With hybrid DFT (HSE06), we obtain for missing O atom near the interface of amorphous HfO2 with amorphous Al2O3 (1.9 Å from interface 2 in a-Al2O3, coordinated by 3 Al and 1 Hf) (remark: one site in one model; a nearby site is lower; a lower state of another sort isn't counted; not converged with the cell's size; a lower structure may be missing; this method missed its lab check) an effective correlation energy U (charge +1) of -1.40 eV.
With TASK, we obtain for a near-interface oxygen vacancy at SiO2/4H-SiC(11-20) (a-SiO2 side, 1.7 Å from interface 2, site with 2 Si nearest neighbors) (remark: one site in one model; the carrier is trapped on other atoms nearby; the defect moves or rebonds away from this site; the same calculation in HSE06 missed its lab check) an effective correlation energy U (charge -1) of 0.27 eV.
With HISS, we obtain for one N atom replacing one O atom in amorphous In-Ga-Zn oxide (In:Ga:Zn atomic ratio 1:4:1) (first shell of the O site before the defect is introduced: Ga at 1.91 Å, Zn at 1.92 Å, In at 2.44 Å) (remark: a learned potential made the glass; not checked against measurements, and a related check on crystals missed; a single hole may be bound too weakly; one site in one model) an effective correlation energy U of 0.13 eV.
Calculations on nitrogen incorporated in place of oxygen in an amorphous InGaZnO4 network quenched at 3 kelvin per picosecond (first shell of the O site before the defect is introduced: Ga at 1.87 Å, Zn at 2.06 Å, In at 2.12 Å) with DFT (r2SCAN) (remark: a learned potential made the glass; not checked against measurements, and a related check on crystals missed; a single hole may be bound too weakly; one site in one model) yield an effective correlation energy U of -0.03 eV.
With hybrid DFT (HSE06), we obtain for O interstitial in amorphous In-Ga-Zn-O (In:Ga:Zn = 2:1:2) (at a site where it rests at charge 0 as a peroxide ion, with O bonded to Zn at 2.10 Å, In at 2.20 Å, In at 2.21 Å, and O bonded to In at 2.28 Å, In at 2.41 Å, In at 2.51 Å) (remark: a learned potential made the glass; not checked against measurements, and a related check on crystals missed; a single hole may be bound too weakly; one site in one model) an effective correlation energy U of -1.20 eV.
With DFT (r2SCAN), we obtain for interstitial O in amorphous In-Ga-Zn oxide (In:Ga:Zn = 3:2:1) (at a site where it rests at charge 0 as a peroxide ion, with O bonded to Ga at 1.94 Å, Ga at 2.00 Å, and O bonded to Zn at 1.97 Å, Zn at 2.35 Å) (remark: a learned potential made the glass; not checked against measurements, and a related check on crystals missed; a single hole may be bound too weakly; one site in one model) an effective correlation energy U of 0.03 eV.
Calculations on self-localized holes in the peroxide configuration (q = +2) in an amorphous In-Ga-O network with 3 In to every 1 Ga (within a few Å of a VBM O site, initial bond lengths: O–Ga 2.03 Å, O–In 2.08 and 2.08 Å) with DD-PBE0 (remark: a learned potential made the glass; not checked against measurements, and a related check on crystals missed; a single hole may be bound too weakly; one site in one model) yield an effective correlation energy U of -0.71 eV.
Calculations on a self-trapped hole center in the peroxide configuration (q = +2) in amorphous In-Ga-Zn oxide (2:3:1 cation ratio) (located within a few Å of an O atom contributing to the VBM, whose bonds were originally 1.92 and 1.94 Å to Zn and 2.02 Å to In) with hybrid DFT (HSE06) (remark: a learned potential made the glass; not checked against measurements, and a related check on crystals missed; a single hole may be bound too weakly; one site in one model) yield an effective correlation energy U of -0.39 eV.
Calculations on a self-trapped hole center in the peroxide configuration (q = +2) in amorphous In-Ga-Zn oxide (1:2:1 cation ratio) (residing within a few Å of oxygen at the upper edge of the valence band, initially bound to gallium at 1.88 Å and to zinc at 1.95, 2.00 and 2.08 Å) with DD-PBE0 (remark: a learned potential made the glass; not checked against measurements, and a related check on crystals missed; a single hole may be bound too weakly; one site in one model; includes a lasting rearrangement of the glass; a lower form of another sort isn't counted) yield an effective correlation energy U of -1.74 eV.
With hybrid DFT (HSE06), we obtain for near-interfacial oxygen vacancy in the SiO2/GaN(1-100) system (a-SiO2 side, 1.4 Å from interface 2, site with 2 Si nearest neighbors) (remark: one site in one model; this method missed its lab check) an effective correlation energy U (charge +1) of -0.85 eV.
Calculations on one N atom replacing one O atom in amorphous In-Ga-Zn oxide (In:Ga:Zn atomic ratio 2:1:1) (first shell of the O site before the defect is introduced: Ga at 1.79 Å, Zn at 1.93 Å, In at 2.08 Å) with hybrid DFT (HSE06) (remark: a learned potential made the glass; not checked against measurements, and a related check on crystals missed; a single hole may be bound too weakly; one site in one model) yield an effective correlation energy U of 0.51 eV.
Calculations on interstitial H near the interface of amorphous HfO2 on amorphous SiO2 (0.8 Å into the amorphous SiO2 from interface 1, bonded to 1 O at charge +1, bonded to 1 Hf at charge -1) with DFT (r2SCAN) (remark: one site in one model; includes a wider rearrangement of the stack; the H stays a proton, with its electrons on the stack's own atoms; not converged with the cell's size; the same calculation in HSE06 missed its lab check) yield an effective correlation energy U (charge 0) of -2.51 eV.
Calculations on an interfacial Si dangling bond with two Si and one Ge neighbours at HfO2/SiO2 on Si0.5Ge0.5(001) coherently strained to Si (0.6 Å inside Si0.5Ge0.5 from its lower (001) interface with SiO2 (interface 4)) with hybrid DFT (HSE06) (remark: one site in one model; this method failed its lab check on Si and SiC) yield an effective correlation energy U (charge 0) of 0.66 eV.
With TASK, we obtain for interstitial hydrogen close to the interface between Al2O3 and Al0.25Ga0.75N(0001) (z = 5.0 Å into the a-Al2O3 from interface 1, Al0.25Ga0.75N Ga face (0001) against amorphous Al2O3, coordination 1 O (q = +1) and 2 Al (q = -1)) (remark: one site in one model; the H stays a proton, with its electrons on the stack's own atoms; its depth differs with its charge; the same calculation in HSE06 missed its lab check) an effective correlation energy U (charge 0) of -3.87 eV.
With DD-PBE0, we obtain for O2 as a molecular interstitial in an amorphous oxide with cation composition Ga:Zn = 1:5 (void-adjacent site where it sits as triplet O2 in charge state 0, one O not bonded to any metal, the other bonded to Zn at 2.47 Å) (remark: a learned potential made the glass; not checked against measurements, and a related check on crystals missed; one site in one model; includes a lasting rearrangement of the glass) an effective correlation energy U of -0.14 eV.
With DFT (r2SCAN), we obtain for O_i in a-In-Ga-O (In:Ga = 1:1) (at a site where it rests at charge 0 as a peroxide ion, with O bonded to Ga at 1.93 Å, and O bonded to Ga at 1.87 Å, Ga at 1.91 Å) (remark: a learned potential made the glass; not checked against measurements, and a related check on crystals missed; a single hole may be bound too weakly; one site in one model) an effective correlation energy U of -0.02 eV.